{"compound": "thallium chromium plutonium oxide (TlCrPuO6)", "space_group": "P-31c, #163", "method": "r2SCAN+U", "Cr spin moment magnitude (with SOC) [μ_B]": 2.27, "Pu spin moment magnitude (with SOC) [μ_B]": 2.21, "net μ_spin (SOC) [μB per formula unit]": 4.90}
{"compound": "Li3Rh2PaS6", "space_group": "C2/m", "method": "r2SCAN meta-GGA", "Rh spin moment magnitude (with SOC) [μ_B]": 0.52, "Pa spin moment magnitude (with SOC) [μ_B]": 0.38, "net μ_spin (SOC) [μB per formula unit]": 1.97}
{"compound": "NbWMn4 intermetallic", "space_group": "F-43m, #216", "method": "r2SCAN meta-GGA", "Mn spin moment magnitude (with SOC) [μ_B]": 2.88}
{"compound": "K8CmO6", "space_group": "R-3, #148", "method": "r2SCAN meta-GGA", "abs(ms) on Cm (SOC) [μ_B]": 5.68, "net μ_spin (SOC) [μB per formula unit]": 5.83}